InSb2S4Cl (space group C2/m) by r²SCAN+rVV10 with independent particles and HSE06's gap, where absorption reaches 1 per μm (remark: by direct transitions alone, 0.38 eV above the indirect gap) -> photon energy at α = 1 × 10⁴ cm⁻¹ 2.26 eV
silver pyrotungstate (space group P-1) by r²SCAN with independent particles and HSE06's gap, where absorption reaches 1 per μm (remark: by direct transitions alone, 0.10 eV above the indirect gap) -> photon energy at α = 1 × 10⁴ cm⁻¹ 3.80 eV
SnTaNF4 (space group P4) by r²SCAN with independent particles and HSE06's gap, where absorption reaches 1 per μm (remark: 0.65 eV above the gap) -> photon energy at α = 1 × 10⁴ cm⁻¹ 3.71 eV
MgBeSi2C3 (space group P63/mmc), gap: HSE06, wavelength: 589, thickness: 500 by r²SCAN with independent particles and HSE06's gap, where absorption reaches 1 per μm (remark: by direct transitions alone, 1.40 eV above the indirect gap) -> photon energy at α = 1 × 10⁴ cm⁻¹ 3.77 eV